Computed values

hexagonal Pt2Si3 (space group P6_3/mmc), at a pressure of 8 GPa; LAK; volume: 15 Å³ per atom
tetragonal AgAsF4 (space group P4/mmm); PBEsol; volume: 13 Å³ per atom
tetragonal LaAgGa2Al (space group I-4m2); r2SCAN; volume: 20 Å³ per atom
orthorhombic Ti5Cu6Al (space group Immm), under biaxial strain of +0.8% in the (010) plane; EAM (force field) (remark: doubtful: it relaxed to a cell whose proportions differ from the given one's by over 8%); volume: 15 Å³ per atom
hexagonal ScPd6Si2 (space group P-62m); r2SCAN-L; volume: 15 Å³ per atom
rhombohedral W5Al2C3 (space group R-3m); HSE06; volume: 13 Å³ per atom
hexagonal U2NiAgSn2 (space group P-6m2); PBEsol; volume: 20 Å³ per atom
Pu2Pt2In (space group P4/mbm); LDA (remark: not the ground state); volume: 21 Å³ per atom